According to r²SCAN+rVV10, Bi2Te3-type In2Te3 has a net magnetic moment of 0.0 μB/atom.
At the r²SCAN+rVV10 level, tetragonal SrSbH (P4/nmm, no. 129) shows a net magnetic moment of 0.0 μB/atom.
According to DFT-r2SCAN, hexagonal SnPtLu (P-62m, no. 189) has a net magnetic moment of 0.0 μB/atom.
At the r²SCAN+rVV10 level, orthorhombic PbGeS3 (Cmc21, no. 36) shows a net magnetic moment of 0.0 μB/atom.